HSE06 hybrid DFT predicts that ordered FrAu3Se1.5S0.5 (space group Cm) (remark: doubtful: it includes the strain energy of another functional's geometry) has a mixing energy relative to FrAu3Se2 and FrAu3S2 in the P-3m1 structure of 0.765 meV/atom.